Relaxed structures from a DFT study of the reaction C4H9S* + H2 → BuSH + H* at a full inhibitor layer of butanethiol (bound by BuSH → C4H9S* + ½ H2; 6.1 per nm²) on bare W(110)

They can include metastable forms and reference structures, such as a clean host or a free molecule. Learned potentials proposed many of the starting structures, and made any amorphous part.

A slab (C36H81S9W84), relaxed in r2SCAN+rVV10 with the first 42 atoms held:
210
Lattice="12.9382 0 0 -5.9863 11.47 0 0 0 30" pbc="T T F"
W 3.862 0.273 6
W 11.586 0.819 6
W 6.373 1.365 6
W 1.159 1.912 6
W 8.883 2.458 6
W 3.669 3.004 6
W -1.545 3.55 6
W 6.179 4.096 6
W 0.965 4.643 6
W 8.69 5.189 6
W 3.476 5.735 6
W -1.738 6.281 6
W 5.986 6.827 6
W 0.772 7.374 6
W 8.497 7.92 6
W 3.283 8.466 6
W -1.931 9.012 6
W 5.793 9.558 6
W 0.579 10.104 6
W -4.635 10.651 6
W 3.09 11.197 6
W 0 0 8.235
W 7.724 0.546 8.235
W 2.51 1.092 8.235
W 10.235 1.639 8.235
W 5.021 2.185 8.235
W -0.193 2.731 8.235
W 7.531 3.277 8.235
W 2.317 3.823 8.235
W 10.042 4.37 8.235
W 4.828 4.916 8.235
W -0.386 5.462 8.235
W 7.338 6.008 8.235
W 2.124 6.554 8.235
W -3.09 7.101 8.235
W 4.635 7.647 8.235
W -0.579 8.193 8.235
W 7.145 8.739 8.235
W 1.931 9.285 8.235
W -3.283 9.832 8.235
W 4.441 10.378 8.235
W -0.772 10.924 8.235
W 3.858 0.275 10.45
W 8.877 2.466 10.449
W 3.684 2.997 10.443
W -4.624 10.651 10.446
W 11.589 0.819 10.484
W 6.382 1.354 10.453
W 1.164 1.912 10.493
W -1.544 3.557 10.5
W 6.17 4.102 10.458
W 0.972 4.638 10.492
W 8.692 5.186 10.458
W 3.472 5.74 10.504
W -1.749 6.287 10.453
W 5.988 6.83 10.477
W 0.752 7.361 10.484
W 8.489 7.92 10.455
W 3.276 8.449 10.473
W -1.925 9.011 10.453
W 5.793 9.562 10.495
W 0.578 10.098 10.466
W 3.104 11.205 10.491
W 7.712 0.551 12.62
W 2.517 1.1 12.621
W 5.018 2.168 12.64
W -0.205 2.71 12.612
W 7.522 3.267 12.627
W 10.038 4.369 12.628
W 4.85 4.898 12.626
W -3.098 7.098 12.624
W -0.593 8.203 12.635
W 7.159 8.744 12.613
W -3.278 9.822 12.631
W 4.392 10.291 12.629
W -0.789 10.926 12.642
W 2.347 3.784 12.736
W 7.338 5.995 12.658
W 2.118 6.603 12.676
W 1.887 9.289 12.665
W 10.196 1.638 12.769
W -0.428 5.479 12.783
W 4.637 7.612 12.799
W -5.961 11.433 12.758
S 11.252 0.24 14.435
S 9.054 3.059 14.519
S 0.675 4.109 14.453
S -1.567 6.877 14.521
S 6.587 7.359 14.539
S 0.795 10.629 14.483
S -4.135 11.104 14.518
S 4.25 3.436 14.561
S 3.337 6.803 14.754
H 3.708 0.581 15.729
H 6.909 1.229 15.732
H 2.477 8.893 15.702
H 6.264 3.994 15.757
H 9.087 5.095 15.809
H 8.489 8.138 15.803
H -1.406 8.907 15.812
H 10.631 4.232 15.942
C 7.273 0.221 15.953
H 8.367 0.233 15.956
C 2.644 0.516 15.973
H 2.234 1.53 15.983
C 5.21 4.14 16.008
C 9.544 4.118 15.99
H 4.99 5.21 16.018
C -1.02 7.9 15.995
H 0.073 7.936 15.955
C 3.22 8.158 16.019
C 7.413 8.166 16.004
H 4.201 8.645 16.003
H 7.09 9.21 15.998
C 11.682 0.86 16.136
H -0.171 0.965 16.111
H 11.237 1.856 16.175
C 1.067 4.696 16.18
H 2.156 4.772 16.188
H 0.655 5.705 16.213
H 0.947 2.821 17.232
H 7.384 6.413 17.246
H -2.641 7.256 17.245
H -3.155 10.234 17.199
H 5.671 10.455 17.192
H -0.386 11.14 17.179
C 0.71 11.122 17.234
H 4.148 11.322 17.242
H 5.128 2.418 17.294
H 3.694 3.419 17.348
H 7.985 3.359 17.251
C 4.79 3.461 17.297
C 9.075 3.474 17.28
H -0.542 3.748 17.26
C 0.549 3.838 17.312
C -1.545 7.294 17.282
H 5.927 7.378 17.336
C 7.021 7.448 17.281
H 0.989 10.065 17.323
C -3.618 11.227 17.257
C 5.235 11.457 17.281
H 9.476 2.456 17.355
H -1.215 6.251 17.362
H 1.864 7.284 17.45
C 2.923 7.559 17.385
H -4.695 11.047 17.354
H 3.48 6.619 17.497
H 3.949 0.654 18.414
H 6.851 1.455 18.404
H -1.438 9.104 18.442
H 2.774 9.441 18.431
C 7.167 0.408 18.474
H 8.264 0.433 18.482
C 2.869 0.493 18.496
H 2.425 1.496 18.52
C 5.314 4.183 18.535
H 6.405 4.267 18.477
C 9.48 4.271 18.517
H 10.566 4.417 18.511
H 4.941 5.214 18.529
H 9.048 5.277 18.458
C -1.095 8.066 18.518
H 0 8.119 18.529
C 7.544 8.146 18.531
H 8.636 8.22 18.48
C 3.289 8.48 18.542
H 4.358 8.71 18.485
H 7.182 9.181 18.539
C 11.625 0.621 18.612
H -0.224 0.739 18.633
H 11.22 1.639 18.654
C 0.957 4.449 18.654
H 2.049 4.542 18.685
H 0.573 5.474 18.709
C 4.913 3.498 19.835
C 9.062 3.6 19.82
H 7.494 6.418 19.847
H -2.682 7.401 19.846
C -1.59 7.446 19.819
C 7.126 7.447 19.818
H -2.985 10.233 19.803
H 5.611 10.303 19.848
C -3.437 11.228 19.792
H -0.418 11.243 19.802
C 0.675 11.265 19.773
C 5.182 11.308 19.835
H 5.304 2.477 19.881
H 0.873 2.637 19.852
H 9.515 2.608 19.913
H 3.825 3.433 19.924
H 7.979 3.466 19.868
H -0.619 3.574 19.868
C 0.471 3.654 19.859
H -1.219 6.424 19.933
H 6.036 7.405 19.902
C 2.963 7.869 19.898
H 1.023 10.234 19.882
H -4.516 11.095 19.914
H 4.094 11.199 19.851
H 3.478 6.912 20.028
H 1.891 7.675 19.997
H 7.007 0.359 20.643
H 2.92 0.303 20.663
H 5.288 4.039 20.707
H 9.366 4.189 20.688
H -1.258 8.021 20.687
H 7.51 7.965 20.7
H 3.261 8.524 20.72
H 11.468 0.341 20.757
H 0.778 4.127 20.794

A slab (C36H83S9W84), relaxed in r2SCAN+rVV10 with the first 42 atoms held:
212
Lattice="12.9382 0 0 -5.9863 11.47 0 0 0 30" pbc="T T F"
W 3.862 0.273 6
W 11.586 0.819 6
W 6.373 1.365 6
W 1.159 1.912 6
W 8.883 2.458 6
W 3.669 3.004 6
W -1.545 3.55 6
W 6.179 4.096 6
W 0.965 4.643 6
W 8.69 5.189 6
W 3.476 5.735 6
W -1.738 6.281 6
W 5.986 6.827 6
W 0.772 7.374 6
W 8.497 7.92 6
W 3.283 8.466 6
W -1.931 9.012 6
W 5.793 9.558 6
W 0.579 10.104 6
W -4.635 10.651 6
W 3.09 11.197 6
W 0 0 8.235
W 7.724 0.546 8.235
W 2.51 1.092 8.235
W 10.235 1.639 8.235
W 5.021 2.185 8.235
W -0.193 2.731 8.235
W 7.531 3.277 8.235
W 2.317 3.823 8.235
W 10.042 4.37 8.235
W 4.828 4.916 8.235
W -0.386 5.462 8.235
W 7.338 6.008 8.235
W 2.124 6.554 8.235
W -3.09 7.101 8.235
W 4.635 7.647 8.235
W -0.579 8.193 8.235
W 7.145 8.739 8.235
W 1.931 9.285 8.235
W -3.283 9.832 8.235
W 4.441 10.378 8.235
W -0.772 10.924 8.235
W 3.857 0.276 10.449
W 3.686 2.997 10.443
W -4.625 10.651 10.446
W 11.589 0.818 10.483
W 6.383 1.353 10.452
W 1.164 1.911 10.493
W 8.877 2.467 10.451
W -1.545 3.558 10.5
W 6.171 4.103 10.458
W 0.973 4.636 10.486
W 8.689 5.189 10.467
W 3.472 5.742 10.504
W -1.749 6.287 10.455
W 5.991 6.831 10.482
W 0.75 7.358 10.484
W 8.493 7.923 10.455
W 3.269 8.448 10.466
W -1.924 9.011 10.453
W 5.787 9.558 10.5
W 0.576 10.097 10.465
W 3.104 11.205 10.491
W 7.714 0.55 12.619
W 2.516 1.098 12.619
W 5.021 2.164 12.638
W -0.203 2.705 12.61
W 7.518 3.262 12.631
W 10.039 4.364 12.63
W 4.851 4.892 12.62
W -3.093 7.097 12.622
W -0.594 8.199 12.639
W 7.174 8.76 12.617
W -3.278 9.826 12.632
W 4.387 10.294 12.632
W -0.789 10.925 12.64
W 2.349 3.785 12.738
W 7.339 5.998 12.659
W 2.114 6.596 12.67
W 1.888 9.287 12.659
W 10.201 1.633 12.771
W -0.419 5.47 12.784
W 4.636 7.612 12.825
W -5.968 11.441 12.763
S 11.256 0.25 14.456
S 9.051 3.051 14.515
S 4.239 3.438 14.547
S 0.68 4.09 14.462
S -1.529 6.838 14.515
S 6.462 7.454 14.498
S 0.794 10.633 14.476
S -4.149 11.109 14.524
S 3.265 6.841 14.767
H -3.596 8.266 15.527
H 3.679 0.653 15.719
H 6.971 1.229 15.728
H 2.041 8.706 15.749
H 6.214 4.12 15.75
H 9.112 5.093 15.797
H 0.175 7.801 15.93
H -1.29 8.799 15.898
H 3.774 8.922 15.875
C 7.274 0.203 15.959
H 8.367 0.156 15.99
C 2.618 0.563 15.966
H 2.18 1.566 15.963
C 9.543 4.105 15.987
C 5.152 4.164 16.012
H 10.633 4.194 15.957
C -0.913 7.779 16.02
C 2.969 8.194 16.005
H 7.411 9.104 15.995
H -0.141 1.011 16.096
C 11.709 0.953 16.125
H 11.305 1.966 16.102
H 4.839 5.209 16.054
C 6.627 8.358 16.123
C 1.14 4.657 16.184
H 2.231 4.652 16.177
H 0.808 5.694 16.213
H 5.672 8.874 16.219
H -3.613 8.367 16.267
H 7.66 6.696 17.017
H 7.945 3.414 17.238
H -3.108 10.313 17.216
C 0.649 11.14 17.226
H -0.442 11.231 17.153
H 10.125 0.057 17.274
C 11.214 0.164 17.315
H 5.255 2.413 17.259
H 9.392 2.439 17.341
H 0.902 2.806 17.258
H 3.72 3.247 17.325
C 4.804 3.412 17.282
C 9.039 3.475 17.271
H -0.516 3.836 17.298
C 0.579 3.85 17.333
H -2.474 7.012 17.278
C -1.388 7.139 17.309
C 6.883 7.423 17.287
H 0.855 10.067 17.315
H 5.64 10.623 17.285
C -3.62 11.281 17.259
H -0.976 6.128 17.401
C 2.942 7.6 17.406
H -4.69 11.05 17.352
H 3.641 6.755 17.459
H 5.979 6.84 17.489
H 1.952 7.171 17.602
H 3.893 0.784 18.425
H 6.885 1.451 18.413
H 9.109 5.279 18.437
H 8.326 8.559 18.413
H 4.335 8.911 18.374
H -1.384 8.987 18.409
H 2.689 9.498 18.404
H 8.233 0.349 18.49
C 7.138 0.387 18.475
C 2.822 0.572 18.5
H 2.33 1.551 18.525
C 5.237 4.163 18.539
C 9.478 4.25 18.509
H 10.571 4.331 18.514
H 6.31 4.382 18.487
C -1.012 7.963 18.537
C 7.304 8.183 18.546
C 3.295 8.592 18.507
C 11.625 0.843 18.62
H -0.221 0.929 18.645
H 11.247 1.871 18.624
H 4.738 5.139 18.552
H 0.08 8.051 18.598
C 1.051 4.444 18.663
H 2.147 4.466 18.673
H 0.735 5.492 18.717
H 6.675 9.073 18.658
H 7.814 6.434 19.734
C 4.916 3.415 19.827
C 9.005 3.615 19.811
H -2.653 7.326 19.802
C 7.21 7.342 19.812
C -1.56 7.373 19.829
H -2.955 10.312 19.795
C -3.457 11.284 19.788
H -0.488 11.291 19.785
C 0.605 11.261 19.766
H 10.049 0.017 19.867
C 11.139 0.111 19.863
H 5.42 2.446 19.861
H 9.385 2.594 19.909
H 0.881 2.661 19.899
H 3.842 3.226 19.912
H 7.914 3.562 19.852
H -0.555 3.682 19.914
C 0.538 3.699 19.889
C 3.109 8.001 19.898
H 0.904 10.214 19.87
H 5.565 10.57 19.915
H -4.529 11.096 19.897
H -1.194 6.354 19.985
H 6.178 7.031 19.993
H 3.693 7.083 20.013
H 2.061 7.742 20.077
H 6.956 0.331 20.643
H 2.864 0.369 20.667
H 5.226 3.983 20.706
H 9.345 4.183 20.679
H 7.553 7.897 20.688
H -1.271 7.968 20.698
H 3.421 8.696 20.681
H 11.433 0.638 20.773
H 0.885 4.173 20.809

A slab (C36H83S9W84), relaxed in r2SCAN+rVV10 with the first 42 atoms held:
212
Lattice="12.9382 0 0 -5.9863 11.47 0 0 0 30" pbc="T T F"
W 3.862 0.273 6
W 11.586 0.819 6
W 6.373 1.365 6
W 1.159 1.912 6
W 8.883 2.458 6
W 3.669 3.004 6
W -1.545 3.55 6
W 6.179 4.096 6
W 0.965 4.643 6
W 8.69 5.189 6
W 3.476 5.735 6
W -1.738 6.281 6
W 5.986 6.827 6
W 0.772 7.374 6
W 8.497 7.92 6
W 3.283 8.466 6
W -1.931 9.012 6
W 5.793 9.558 6
W 0.579 10.104 6
W -4.635 10.651 6
W 3.09 11.197 6
W 0 0 8.235
W 7.724 0.546 8.235
W 2.51 1.092 8.235
W 10.235 1.639 8.235
W 5.021 2.185 8.235
W -0.193 2.731 8.235
W 7.531 3.277 8.235
W 2.317 3.823 8.235
W 10.042 4.37 8.235
W 4.828 4.916 8.235
W -0.386 5.462 8.235
W 7.338 6.008 8.235
W 2.124 6.554 8.235
W -3.09 7.101 8.235
W 4.635 7.647 8.235
W -0.579 8.193 8.235
W 7.145 8.739 8.235
W 1.931 9.285 8.235
W -3.283 9.832 8.235
W 4.441 10.378 8.235
W -0.772 10.924 8.235
W 3.858 0.277 10.447
W 3.687 2.998 10.441
W -4.624 10.651 10.444
W 11.589 0.817 10.479
W 6.384 1.353 10.452
W 1.164 1.912 10.49
W 8.877 2.466 10.451
W -1.546 3.558 10.501
W 6.172 4.104 10.457
W 0.973 4.637 10.486
W 8.691 5.188 10.466
W 3.472 5.744 10.505
W -1.75 6.286 10.458
W 5.99 6.831 10.482
W 0.749 7.358 10.486
W 8.493 7.921 10.457
W 3.269 8.447 10.466
W -1.924 9.011 10.454
W 5.786 9.557 10.499
W 0.575 10.096 10.465
W 3.103 11.205 10.492
W 7.711 0.546 12.622
W 2.516 1.103 12.613
W 5.02 2.165 12.638
W -0.205 2.706 12.609
W 7.517 3.262 12.626
W 10.035 4.361 12.634
W 4.847 4.889 12.62
W -3.097 7.099 12.626
W -0.597 8.199 12.643
W 7.182 8.768 12.616
W -3.276 9.833 12.634
W 4.385 10.289 12.63
W -0.79 10.926 12.637
W 2.348 3.788 12.731
W 7.336 5.998 12.662
W 2.116 6.597 12.677
W 1.889 9.285 12.659
W 10.207 1.63 12.771
W -0.42 5.471 12.786
W 4.64 7.613 12.828
W -5.966 11.445 12.757
S 11.257 0.228 14.448
S 9.051 3.017 14.502
S 0.683 4.085 14.458
S -1.534 6.826 14.522
S 6.483 7.442 14.474
S 0.785 10.614 14.476
S -4.146 11.136 14.523
S 4.248 3.44 14.552
S 3.283 6.832 14.774
H -3.489 8.567 15.504
H 3.677 0.71 15.702
H 7.039 1.224 15.7
H 6.237 4.115 15.739
H 9.153 5.014 15.832
H 2.041 8.644 15.835
H 3.769 8.959 15.825
H 0.218 7.701 15.923
H -1.188 8.779 15.903
H 8.352 0.068 16.034
C 7.267 0.186 15.958
C 2.62 0.6 15.961
H 2.164 1.595 15.958
C 9.561 4.015 16.001
H 10.653 4.079 15.974
C 5.178 4.155 16.012
C -0.87 7.74 16.02
C 3.016 8.189 16.017
C 11.717 0.902 16.122
H -0.133 0.966 16.087
H 11.308 1.913 16.12
H 4.86 5.2 16.065
H 7.244 9.057 16.098
C 1.144 4.627 16.187
H 2.235 4.597 16.187
H 0.834 5.671 16.225
C 6.696 8.118 16.205
H -3.465 8.629 16.247
H 5.682 8.326 16.547
H 8.329 6.805 16.562
C 7.426 7.126 17.087
H -0.511 11.398 17.117
H 0.845 2.772 17.24
H 7.94 3.313 17.215
H 6.811 6.229 17.22
H -3.022 10.384 17.236
C 0.562 11.185 17.207
C 11.236 0.099 17.308
H 9.381 2.329 17.326
H 5.309 2.406 17.259
H 3.758 3.213 17.317
C 4.839 3.396 17.281
C 9.034 3.368 17.267
H -0.537 3.847 17.292
C 0.557 3.825 17.326
H -2.459 7.094 17.316
C -1.364 7.127 17.316
H 0.643 10.095 17.28
H 5.665 10.557 17.271
H -4.646 11.027 17.341
C -3.59 11.319 17.26
H 4.16 11.462 17.275
H -1.034 6.085 17.386
C 3.119 7.6 17.414
H 4.062 7.048 17.515
H 2.326 6.855 17.553
H 8.3 8.677 18.301
H 3.852 0.905 18.442
H 6.97 1.439 18.429
C 7.798 7.714 18.449
H -1.21 8.948 18.444
H 2.142 9.265 18.355
H 3.881 9.326 18.444
H 8.193 0.197 18.497
C 7.108 0.354 18.475
C 2.793 0.638 18.503
H 2.251 1.59 18.521
C 9.453 4.123 18.524
C 5.249 4.151 18.544
H 10.544 4.229 18.534
H 6.324 4.365 18.514
H 4.749 5.127 18.541
H 9.059 5.143 18.474
C -0.873 7.908 18.53
H 0.223 7.947 18.51
C 3.027 8.645 18.519
C 11.653 0.791 18.605
H -0.193 0.865 18.629
H 11.287 1.823 18.588
C 1.048 4.392 18.661
H 2.144 4.36 18.677
H 0.784 5.455 18.71
H 8.531 7.062 18.933
H 5.833 8.509 18.926
C 6.604 7.882 19.377
H 6.151 6.912 19.596
C 4.905 3.407 19.828
H 7.901 3.377 19.849
C 8.991 3.449 19.81
H 0.688 10.198 19.846
H -2.915 10.384 19.79
C -3.463 11.332 19.785
C 0.505 11.272 19.753
H -0.578 11.419 19.769
H 10.067 0.022 19.874
C 11.158 0.093 19.864
H 5.417 2.443 19.876
H 9.388 2.433 19.885
H 0.788 2.623 19.901
H 3.832 3.21 19.892
H -0.6 3.707 19.902
C 0.493 3.675 19.884
H -2.435 7.339 19.923
C -1.344 7.324 19.855
C 2.967 8.031 19.911
H 5.567 10.548 19.937
H -4.526 11.093 19.884
H -1.022 6.285 19.967
H 2.066 7.42 20.029
H 3.827 7.383 20.093
H 6.892 8.338 20.327
H 6.907 0.288 20.639
H 2.825 0.426 20.671
H 5.192 3.981 20.712
H 9.32 4.004 20.691
H -0.95 7.889 20.703
H 2.955 8.797 20.69
H 11.465 0.636 20.761
H 0.854 4.137 20.806

A slab (C36H81S9W84), relaxed in r2SCAN+rVV10 with the first 42 atoms held:
210
Lattice="12.9382 0 0 -5.9863 11.47 0 0 0 30" pbc="T T F"
W 3.862 0.273 6
W 11.586 0.819 6
W 6.373 1.365 6
W 1.159 1.912 6
W 8.883 2.458 6
W 3.669 3.004 6
W -1.545 3.55 6
W 6.179 4.096 6
W 0.965 4.643 6
W 8.69 5.189 6
W 3.476 5.735 6
W -1.738 6.281 6
W 5.986 6.827 6
W 0.772 7.374 6
W 8.497 7.92 6
W 3.283 8.466 6
W -1.931 9.012 6
W 5.793 9.558 6
W 0.579 10.104 6
W -4.635 10.651 6
W 3.09 11.197 6
W 0 0 8.235
W 7.724 0.546 8.235
W 2.51 1.092 8.235
W 10.235 1.639 8.235
W 5.021 2.185 8.235
W -0.193 2.731 8.235
W 7.531 3.277 8.235
W 2.317 3.823 8.235
W 10.042 4.37 8.235
W 4.828 4.916 8.235
W -0.386 5.462 8.235
W 7.338 6.008 8.235
W 2.124 6.554 8.235
W -3.09 7.101 8.235
W 4.635 7.647 8.235
W -0.579 8.193 8.235
W 7.145 8.739 8.235
W 1.931 9.285 8.235
W -3.283 9.832 8.235
W 4.441 10.378 8.235
W -0.772 10.924 8.235
W 8.879 2.468 10.45
W 3.684 2.997 10.445
W -4.625 10.65 10.447
W 3.859 0.273 10.451
W 11.589 0.818 10.486
W 6.384 1.355 10.452
W 1.166 1.913 10.494
W -1.544 3.557 10.497
W 6.171 4.102 10.46
W 0.97 4.639 10.49
W 8.691 5.187 10.457
W 3.471 5.737 10.504
W -1.751 6.287 10.452
W 5.988 6.83 10.477
W 0.751 7.362 10.483
W 8.489 7.921 10.456
W 3.276 8.449 10.473
W -1.925 9.009 10.452
W 5.793 9.562 10.494
W 0.577 10.097 10.466
W 3.104 11.206 10.489
W 7.714 0.555 12.614
W 2.517 1.095 12.623
W 5.021 2.166 12.634
W -0.204 2.705 12.607
W 7.528 3.268 12.635
W 10.043 4.373 12.626
W 4.85 4.901 12.624
W -3.095 7.096 12.629
W -0.594 8.201 12.633
W 7.158 8.743 12.617
W -3.278 9.819 12.633
W 4.385 10.29 12.629
W -0.788 10.925 12.644
W 2.347 3.783 12.747
W 7.337 5.995 12.656
W 2.114 6.605 12.672
W 1.883 9.292 12.666
W 10.2 1.638 12.77
W -0.426 5.477 12.778
W 4.633 7.617 12.794
W -5.963 11.433 12.76
S 11.237 0.218 14.43
S 9.086 3.098 14.523
S 4.209 3.423 14.536
S 0.653 4.091 14.45
S -1.571 6.868 14.54
S 6.592 7.352 14.541
S 0.811 10.643 14.486
S -4.13 11.091 14.52
S 3.326 6.806 14.745
H 3.772 0.399 15.74
H 6.977 1.268 15.696
H 2.436 8.876 15.705
H -1.393 8.969 15.728
H 6.163 4.047 15.767
H 9.158 5.147 15.797
C 7.343 0.262 15.924
H 8.436 0.267 15.896
H 8.52 7.923 15.861
H 0.098 8.016 15.879
C 2.703 0.446 15.972
H 2.398 1.495 15.966
C 5.101 4.14 16.012
C 9.516 4.14 16.035
H 4.835 5.199 16.038
C -0.993 7.975 15.95
C 3.178 8.141 16.024
C 7.451 8.101 16.018
H 4.155 8.634 16.035
H 7.273 9.178 15.974
H -0.321 1.09 16.145
H 10.608 4.161 16.097
H 2.081 4.923 16.149
C 11.561 0.812 16.16
H 10.961 1.72 16.247
C 1.02 4.669 16.183
H 0.449 5.594 16.273
H 7.77 3.435 17.02
H 5.849 10.386 17.15
H 1.258 2.767 17.165
H -3.353 10.15 17.191
H 4.205 10.994 17.208
H -0.288 11.2 17.188
C 0.808 11.18 17.223
H 5.07 2.386 17.262
H 3.604 3.34 17.323
H -0.358 3.435 17.296
C 4.697 3.418 17.281
C 8.832 3.557 17.258
C 0.704 3.702 17.302
H 7.074 6.389 17.256
H -2.563 7.359 17.282
C -1.469 7.441 17.288
C 6.913 7.473 17.288
H 5.826 7.609 17.327
H 1.083 10.123 17.306
C -3.651 11.204 17.258
C 5.255 11.299 17.266
H -1.093 6.422 17.436
H 1.802 7.215 17.404
C 2.857 7.512 17.372
H -4.742 11.199 17.375
H 9.209 2.545 17.452
H 3.429 6.581 17.479
H 8.758 5.453 18.278
H -1.437 9.327 18.321
H 4.06 0.348 18.387
H 6.984 1.512 18.39
H 0.068 8.446 18.403
C 2.97 0.378 18.486
C 7.288 0.461 18.457
H 8.385 0.469 18.457
H 2.71 1.441 18.505
C 5.194 4.134 18.533
H 6.278 4.264 18.469
C 8.97 4.407 18.523
H -1.802 4.586 18.525
H 8.625 7.914 18.519
C -1.02 8.322 18.45
H 4.244 8.66 18.533
H 2.652 9.368 18.453
C 11.528 0.483 18.618
C 1.083 4.332 18.645
H 2.14 4.619 18.616
H 4.778 5.149 18.552
C 7.539 8.06 18.55
C 3.178 8.413 18.557
H 7.39 9.145 18.553
H -0.355 0.78 18.652
H 10.958 1.416 18.674
H 0.528 5.271 18.766
H 8.203 4.097 19.241
C 10.327 4.302 19.199
H 10.509 3.277 19.53
H 5.255 2.396 19.832
H 1.4 2.502 19.775
C 0.826 3.429 19.844
C 4.837 3.405 19.822
C 6.971 7.455 19.828
C -1.404 7.768 19.814
H -3.171 10.128 19.801
H 5.771 10.148 19.808
H 4.148 10.833 19.849
C 5.21 11.086 19.824
C -3.439 11.188 19.791
H -0.294 11.318 19.803
C 0.798 11.327 19.763
H -0.227 3.157 19.916
H 3.753 3.311 19.934
H 7.151 6.377 19.865
H -2.484 7.612 19.892
H 5.89 7.606 19.887
C 2.826 7.769 19.891
H 1.133 10.292 19.874
H -4.522 11.251 19.931
H -0.923 6.804 19.996
H 3.352 6.818 20.016
H 1.754 7.559 19.957
H -2.552 4.948 20.076
H 7.144 0.418 20.628
H -1.106 8.447 20.616
H 3.023 0.193 20.652
H 5.217 3.934 20.699
H 7.42 7.902 20.718
H 3.093 8.411 20.734
H 11.44 0.133 20.755
H 1.109 3.925 20.776
